First-principles data

compound, space group, system, functional, remark, result
Hg4SeTe3, R3m, -, DFT (PBEsol), -, cell volume per atom 33.0 Å³ per atom
NaLi₂YAs₂, P3̄m1, -, r2SCAN0, -, cell volume per atom 18.7 Å³ per atom
ordered Sn₀.₄Ge₀.₆, Imma, -, r2SCAN meta-GGA, without LO-TO splitting, highest-frequency Γ mode without LO–TO splitting 250 cm⁻¹
CaMg₂In₂N₄, Cm, -, DFT (PBEsol), doubtful, low-frequency dielectric constant 27.9
IrAgCuGa, F-43m, on the lattice of IrPdCuGa, DFT (PBEsol), -, average DOS within approximately ±0.2 eV of the Fermi level 0.355 states/eV per atom; mean Fermi velocity ⟨v_F⟩ 7.563 10⁵ m/s; free-carrier plasma energy averaged over all directions 6.909 eV; directionally averaged resistivity–mean free path product 8.844 10⁻¹⁶ Ω m²
CaF2-type NiSi₂, -, "[110], [001] shear strain component = +6.75%", HSE06 hybrid DFT, without LO-TO splitting, highest-frequency Γ mode without LO–TO splitting 359 cm⁻¹
NbIrPb, F4̄3m, -, WC, -, formation energy from the elements -0.17 eV/atom
TiNiAl₂, P4/mmm, -, DFT-LDA, -, average DOS within approximately ±0.2 eV of the Fermi level 0.580 states/eV per atom; mean Fermi velocity ⟨v_F⟩ 4.009 10⁵ m/s